Simulation summary

r2SCAN meta-GGA gives InBN2 (R3m) (P = 8 GPa) a mean atomic volume of 10 Å³/atom.
GGA-PBEsol gives Ti3CoSi4 (Pm) a D(E) averaged from about 0.2 eV below to about 0.2 eV above E_F of 0.583 states/eV per atom.